First-principles data

Formula	Space group	System	Theory	Remark	Result
amorphous Al2O3 sandwiched between Mo(110) electrodes with 6.2 additional O atoms/nm²	-	Mo atom (bonded to 2 O at 2.19 to 2.20 Å and 7 Mo at 2.54 to 3.10 Å; in the electrode's outer plane) in a stack	LAK ΔSCF on r²SCAN geometries	atoms' shifts narrowly missed their lab check; one small model of the interface; the stack has a lower, rebuilt form	Fermi-level-referenced Mo 3d5/2 binding energy (calibrated with one measured line) 228.14 eV; Mo 3d binding energy shift relative to the average peak position in the electrode interior 0.02 eV
clean a-HfO2	-	etch step CF3I(g) → CF3 (on 1 Hf and 1 O) + I (on 1 Hf) (CF3I breaking its C-I bond), A = 1.19 nm² per surface cell	transition-state theory on rev-vdW-DF2//r²SCAN+rVV10	not checked against measurements; one patch of a glass that a learned potential made	log10 of the rate per vacant site in s⁻¹ for barrier crossing from the gas phase, 1 Torr and 250 °C -8.4; log10 of the rate per vacant site in s⁻¹ for barrier crossing from the gas phase, 1 Torr and 600 °C -4.4; base-10 logarithm of the forward rate constant in s⁻¹ at 25 °C, with the adsorbed state as the initial state -16.4; base-10 logarithm of the forward rate constant in s⁻¹ at 250 °C, with the adsorbed state as the initial state -4.0; base-10 logarithm of the forward rate constant in s⁻¹ at 600 °C, with the adsorbed state as the initial state 2.6
F on O's site in amorphous Ga-Zn oxide (Ga:Zn = 5:1)	-	at an O site originally bonded to Ga at 1.81 Å, Ga at 1.87 Å, Ga at 1.96 Å	HSE06 (relaxed in HSE06)	a learned potential made the glass; not checked against measurements; one site in one model; includes a lasting rearrangement of the glass	E_c − ε(+1/−1) -0.05 eV
reaction of the OH⁻ anion with Si(CH3)2(NH2)–NHSiH3 (model compound for SiCN) that cleaves the Si–N linkage in water	-	3 additional explicit water molecules, 1 M etchant, associative mechanism	ωB97M-V/C-PCM//B3LYP-D4	this method missed its lab check; ωB97M-V's Si-N barriers are far below those from measured etch rates	overall free-energy barrier ΔG‡ (25 °C, largest climb from the reactants or any earlier minimum) 92.1 kJ/mol; common logarithm of the transition-state theory (TST) rate per bond per second in 1 molar etchant at 25 °C -3.3
the aqueous cleavage of the Si-O bond of Si(OSiH3)F2-OSiH3 (a cluster model of SiO2) by OH⁻ with N(CH3)4⁺	-	3 further explicit waters, etchant at 1 mol/L, its parts already together, associative path	PBE0-D3(BJ)/SMD//B3LYP-D4	this method missed its lab check; the change with temperature is unreliable	log10 of the pseudo-first-order Eyring rate constant per bond in s⁻¹ at 80 °C and 1 mol/L preassociated etchant 4.2
near-interfacial (V_O + NH) defect in a-SiO2/a-InGaZnO4 heterostructure model 2	-	in the amorphous InGaZnO4, 0.5 Å away from interface 2	DFT-HSE06	one site in one model; the passivant doesn't stay bonded at the defect	net spin magnetic moment in charge state +2 0.00 μB
gaseous Si(OH)2(OEt)2	-	name: diethoxydihydroxysilane	binary-encounter-Bethe (BEB) theory on Hartree-Fock orbitals with an ωB97M-V threshold	not checked against measurements	Maxwellian EII rate coefficient at kT_e = 2 eV 1.7e-16 m³/s; Maxwellian EII rate coefficient at kT_e = 3 eV 1.9e-15 m³/s; Maxwellian EII rate coefficient at kT_e = 5 eV 1.6e-14 m³/s; Maxwellian EII rate coefficient at kT_e = 10 eV 1e-13 m³/s
W	Im-3m	(7 7 -2) surface, stepped surface with (110) terraces, unreconstructed	r²SCAN+rVV10 on rescaled PBEsol geometries	not checked against measurements	surface formation energy 4.14 J/m²
gas-phase dissociative electron attachment e⁻ + SiMe3(OMe) → SiMe3⁻ + OCH3	-	-	PBE0-D3(BJ)//ωB97X-D3(BJ)	not checked against measurements	thermochemical threshold at 0 K 4.02 eV
regular Si-Si bond with added 2 H near the interface of nitrided SiO2 on Si(001)	-	z = 1.2 Å into Si, with z = 0 at interface 1	DFT-r2SCAN	one site in one model; not checked against measurements	binding energy of 2 H relative to free atoms (positive = bound), in charge state 0 before and after 4.89 eV; binding energy (positive if bound) relative to 2 free H atoms (Fermi level at the VBM of Si) 4.89 eV; binding energy (positive if bound) relative to 2 free H atoms (Fermi level at mid-gap of Si) 4.89 eV; binding energy (positive if bound) relative to 2 free H atoms (Fermi level at the CBM of Si) 4.89 eV
conversion of Ti(CH3CH(CH2)CH3)Br3 to Ti(CH3C(CH2)CH3)Br3 + H (all species adsorbed) on the Al termination of Al3Ti(110)	-	-	rev-vdW-DF2	further bonds break past the saddle	C-H bond length in the transition state (breaking bond) 1.53 Å; magnitude of the TS imaginary frequency with the slab atoms held fixed 495 cm⁻¹; q_Bader(ads) at the TS -1.42 e; ZPE(TS) − ZPE(reactant state) -0.14 eV
amorphous SiO2 with 4.1 OH per nm²	-	reaction O-H* + HfCp(OMe)3 → O-Hf(C5H5)(OMe)2* + MeOH (HfCp(OMe)3 = (cyclopentadienyl)trimethoxohafnium) at a full inhibitor layer of bis(dimethylamino)dimethylsilane (bound by SiMe2(NMe2)2 + H* → SiC4H12N* + C2H7N; 2.1 per nm²), less one molecule per cell,, 1.45 nm² cell	r²SCAN+rVV10	one patch of a glass that a learned potential made; the reference layer relaxed to a lower form; the slab has a lower form	smaller reactive H-O separation at the transition state 1.15 Å; transition-state H-O distance of the reacting pairs, longer of the two 1.26 Å; smaller reactive Hf-O separation at the transition state 2.12 Å; transition-state Hf-O distance of the reacting pairs, longer of the two 2.33 Å
amorphous Al2O3 film on amorphous InGaZnO4	-	added C atom (bonded to 1 H at 1.09 Å and 3 O at 1.39 to 1.42 Å; 0.6 Å into the amorphous InGaZnO4 from the interface) at C on O's site with added H (charge +4; spin moment 1 μB; 0.4 Å into the amorphous InGaZnO4 from the interface) in a stack	r²SCAN ΔSCF on HSE06 geometries	atoms' shifts narrowly missed their lab check; one small model of the interface; the mean of any spin-split line; includes a wider rearrangement of the stack; atoms move off their sites; a lower structure may be missing	C 1s core-electron binding energy (CEBE) relative to E_v of amorphous InGaZnO4, after one-point calibration to experiment 287.87 eV
gas-phase reaction LiEt → LiH + C2H4	-	-	r²SCAN-D4//PBE0-D3(BJ)	not checked against measurements; the saddle lies below the separated products	Δ‡H at 298 K (one step) 57.5 kJ/mol
interstitial O in amorphous In-Ga-Zn oxide (In:Ga:Zn = 1:1:4)	-	at a site where it rests at charge 0 as a peroxide ion, with O bonded to Zn at 1.94 Å, Zn at 1.94 Å, In at 2.54 Å, and O bonded to In at 2.12 Å, Zn at 2.21 Å	HISS	a learned potential made the glass; not checked against measurements, and a related check on crystals missed; a single hole may be bound too weakly; one site in one model; a lower form of another sort isn't counted	E_c − ε(0/−1) 0.96 eV; E_c − ε(−1/−2) 1.80 eV; acceptor ionization energy (0/−1) 2.26 eV; ε(−1/−2) − E_v 1.41 eV
Si(100)-(2×1) passivated with one H per dimer atom, in which 3.4 H/nm² have been swapped for I	-	removal of one surface atom as SiI2(g), A = 1.18 nm² per surface cell	r²SCAN+rVV10	not checked against measurements; an upper bound	removal energy at the easiest site found, with any ligands taken from the surface 6.37 eV
the gas-phase dissociative ionization e⁻ + HfCl3(OEt) → HfCl2(OEt) + Cl⁺ + 2 e⁻	-	-	ωB97M-V//ωB97X-D3(BJ)	not checked against measurements	thermochemical threshold at 0 K 18.30 eV
gaseous diethylamine (HNEt2)	-	C atom (bonded to 2 H, N and C; one of 2 alike), free molecule	PBEsol ΔSCF on r²SCAN+rVV10 geometries	-	C 1s binding energy (referenced to the vacuum level, calibrated to one measured line) 291.29 eV; C 1s XPS peak shift in binding energy, referenced to C with 4 bonded H neighbours in CH4 vapour 0.45 eV
thermal ALD of Ni2Si on Ni-terminated δ-Ni2Si(100) (axes b < a < c) from Ni(iPr-amd)2, then SiH3CH3	-	doses: 10 Pa for 2 s then 100 Pa for 10 s, with 5 s purges, iPr-amd: N,N'-diisopropylacetamidinate	a mean-field microkinetic model on r²SCAN+rVV10//rev-vdW-DF2 (worse than guessing on published processes)	this model missed its lab check; growth from the precursor alone may be false; the model has no sink for the precursor's carbon, so any that stays limits growth; saturation is unsure, as dense layers rebuild the surface; no growth of Ni2Si, with solid C favoured; that may be false, as this functional puts deposition too far uphill	net Ni GPC at 100 °C 0.00 atoms/nm²; net Si GPC at 100 °C 0.00 atoms/nm²; net Ni GPC at 200 °C 0.00 atoms/nm²; net Si GPC at 200 °C 0.00 atoms/nm²
LaF3(0001) slab	-	ligand transfer F* + In(CH3)3 → CH3* + InF(CH3)2, which hands CH3 to a top La atom (originally bonded to 9 F), A = 1.33 nm² per surface cell	r²SCAN+rVV10	-	zero-point energy change upon adsorption prior to reaction 0.05 eV; zero-point contribution to the reaction energy with reactants and products both at infinite separation -0.02 eV
an isolated pair of neutral Mg and Cs atoms	-	lowest electronic state found, relative to the separate atoms	scalar-relativistic CCSD(T)	not checked against measurements	interatomic potential energy U(r) at r = 1.8 Å 10.92 eV; interatomic potential energy U(r) at r = 2 Å 6.524 eV; interatomic potential energy U(r) at r = 2.2 Å 4.141 eV; interatomic potential energy U(r) at r = 2.4 Å 2.750 eV; interatomic potential energy U(r) at r = 2.6 Å 1.881 eV; interatomic potential energy U(r) at r = 2.8 Å 1.276 eV
O_Se in free-standing monolayer 1T-ZrSe2	-	-	rev-vdW-DF2	a lower bound, as the guest's own compounds aren't counted; not checked against measurements	neutral defect formation energy (Zr-rich, O from O2 gas) -4.83 eV; neutral defect formation energy (Se-rich, O from O2 gas) -2.89 eV
gaseous ZrHF2	-	name: difluorohydridozirconium	ωB97M-V//ωB97X-D3(BJ)	-	ΔE_relax (cation, neutral geometry → cation geometry) -0.40 eV; energy change of the anion on relaxation from the neutral geometry -0.04 eV
reaction Ru(tmm)* → Ru* + tmm* on Ru(0001)	-	tmm: trimethylenemethane	RPBE//rev-vdW-DF2	-	forward activation barrier from the adsorbed reactant 0.38 eV
aqueous cleavage of the Si-N bond of Si(NH2)3-NH2 (a cluster model of silicon nitride) by water (helped by acetic acid)	-	3 additional explicit water molecules, 1 M etchant, associative mechanism	r²SCAN-D4/SMD//B3LYP-D4	this method missed its lab check	ΔG(INT4) vs. separated reactants (adduct, 25 °C) -72.4 kJ/mol; relative Gibbs energy of intermediate 5 (adduct, 25 °C, separated reactants = 0) -75.4 kJ/mol; Gibbs free energy of the fourth transition state (Si-N bond cleavage) relative to the separated reactants at 25 °C -38.4 kJ/mol; Gibbs energy ΔG of the post-reactive complex relative to the reactants at infinite separation (25 °C) -113.9 kJ/mol
zinc-blende BP	F-43m	interstitial Fe	DD-RSH-CAM	a lower state may be missing; this method missed its lab check	lowest thermodynamically stable charge state 0.00 e
MoO2Cl2 on anatase TiO2(101) after fluorination to 5.2 terminal and 5.2 bridging F per nm²	-	0.86 intact molecules per nm²	rev-vdW-DF2//r²SCAN+rVV10	not checked against measurements; at best metastable, as a reacted form is lower in r2SCAN+rVV10	energy of adsorption, negative when adsorption is favorable -0.30 eV
reaction of the HF2⁻ anion with Si(OH)3–OSiF3 (model compound for SiO2) that cleaves the Si–O linkage in water	-	3 additional explicit water molecules, 1 M etchant, associative mechanism	PBE0-D3(BJ)/SMD//B3LYP-D4	this method missed its lab check	overall free-energy barrier ΔG‡ (25 °C, largest climb from the reactants or any earlier minimum) 33.5 kJ/mol; common logarithm of the transition-state theory (TST) rate per bond per second in 1 molar etchant at 25 °C 6.9
gas-phase dissociative ionization e⁻ + SnCp(OH) → Sn(OH) + Cp⁺ + 2 e⁻	-	-	CCSD(T)//ωB97X-D3(BJ)	not checked against measurements	thermochemical threshold at 0 K 11.14 eV
Cu	Fm-3m	Cr on Cu's site at the coherent twin boundary on (111)	DFT-r2SCAN	-	Bader charge of Cr at the site nearest the fault plane 0.75 e; shortest interatomic distance from Cr at the site adjacent to the fault plane (closest site) 2.562 Å; Bader charge on Cr in the bulk-like region far from the fault 0.75 e; Cr nearest-neighbour distance far from the fault plane 2.56 Å; relaxation volume far from the fault 3.9 Å^3
AuAl2	Fm-3m	C trapped at a vacancy of Au, relative to the defect-free crystal, C adjacent to 6 Al, CH4 as C source and H2 as by-product, pure Au as reservoir for the removed Au	DFT-r2SCAN	not checked against measurements	E_sol (no ZPE) 4.93 eV; solution energy E_sol including zero-point energy 4.31 eV
amorphous form of InGaZnO4	-	Ga atom (bonded to 4 O; 3.10 Å from the defect) at an O vacancy (charge +2; the missing O was bonded to 1 In, 1 Ga and 1 Zn; nearest metals In at 1.7 Å, Zn at 2.1 Å, Zn at 3.0 Å, Ga at 3.1 Å and Ga at 3.4 Å)	LAK on r²SCAN geometries	such values missed their lab check; a learned potential made the glass; includes a lasting rearrangement of the glass	⁷¹Ga quadrupole coupling constant (C_Q) 28.7 MHz